Computed values

crystal  symmetry  system  functional  result
CaSn2Sb  P4/mmm, no. 123  -4.5% (001) biaxial strain, out-of-plane dimension fixed  r2SCAN  density of states within about 0.2 eV of the Fermi energy 0.455 states/eV per atom; mean in-plane normal stress in the tension-positive convention -6.824 GPa
ordered NbAs0.25P0.75  Pmm2, no. 25  -1.5% isotropic strain within the (001) plane  LAK  density of states within about 0.2 eV of the Fermi energy 0.128 states/eV per atom
Nb2Ru2CN  Imm2  -  optB88-vdW  density of states within about 0.2 eV of the Fermi energy 0.777 states/eV per atom
Ir2RhPt  I-4m2, no. 119  -  SCAN  density of states within about 0.2 eV of the Fermi energy 0.950 states/eV per atom; Fermi velocity averaged over the Fermi surface 5.056 10⁵ m/s